Computed values

According to GGA-PBEsol, WP (space group P-6m2) has a phonon-limited resistivity along the most conductive direction at room temperature, including spin-orbit coupling of 7.48 μΩ cm, a maximum-to-minimum directional resistivity ratio including the spin-orbit interaction of 1.7 and an electrical resistivity of a square nanowire 8 nm wide at room temperature (with SOC) of 14.5 μΩ cm.
At the r2SCAN+rVV10 level, Cd6Sr3Sb4P2 (space group C2/m) shows a largest principal effective mass of holes of 1.21 m_0, a VB1–VB2 splitting at the VBM of 0.06 eV, a minimum interband spacing to the next-higher band over near-edge electron states of 0.33 eV, a minimum VB1–VB2 splitting over states near the VBM of 0.00 eV, a larger of the average electron and hole effective masses of 0.36 m_0 and a contrast between electron and hole directions of 39.3.
According to r2SCAN, for the best-conducting or the mean polarisation, TaCsTe3 (space group P63/mmc) (wavelength: 633, thickness: 10) has a lowest plasmon resonance energy (max-conductivity or avg. polarization) of 11.25 eV and a photon energy for an interband contribution of 1 to the imaginary permittivity (light polarized along the best-conducting direction or polarization-averaged) of 0.43 eV.
According to r²SCAN, MgScGe (space group Pnma) has a largest atomic magnetic moment of 0.21 μ_B, a spontaneous magnetization of 0.09 T, a spin polarization ratio at the Fermi energy (absolute value) of 11 % and a ferromagnetic stabilization energy relative to the lowest competing magnetic order of 4 meV per magnetic atom.
According to r2SCAN+rVV10, AcCl3 (space group P63/m) (gap: HSE06, wavelength: 589, thickness: 500) has a calculated E_P at the smallest direct gap of 0.00 eV.
At the r2SCAN, static, by perturbation theory level, KSb3O4Br2 (space group Amm2) shows a directional maximum of static d_SHG for like polarizations of 16.37 pm/V and a static Kurtz–Perry coefficient d_KP of 13.19 pm/V.
At the G0W0 from r2SCAN (with r2SCAN's spin-orbit coupling added) level, MgGeP2 (space group P-4m2) shows a calculated spin-orbit-corrected G0W0 minimum direct gap of 1.27 eV and a calculated minimum direct gap minus fundamental gap from G0W0 with spin-orbit coupling of 0.01 eV.
At the r²SCAN level, BaPtAl2 (space group Cmcm) shows a ΔE_f of -0.86 eV per atom.